Simulation summary

| crystal | symmetry | system | theory | result |
|---|---|---|---|---|
| Pd5Ge2 | C2/c | interstitial B | r2SCAN meta-GGA | binding energy for single-B insertion 0.08 eV; effective volume of one added boron atom 7.9 Å3; net cell magnetic moment change ΔM for one added B atom 0.00 μB |
| rock-salt LuTe | Fm-3m | - | r²SCAN+rVV10 | formation enthalpy -1.3 eV/atom |
| TiWCu | P4/nmm, no. 129 | (001) slab | the study of adsorption in BEEF-vdW (on RPBE's structures) | BEEF-vdW error estimate for E_ads(H) 0.10 eV |
| ScIr6Si4 | P-6m2 | - | r2SCAN meta-GGA | lowest E_f (antisite pair) 3.39 eV |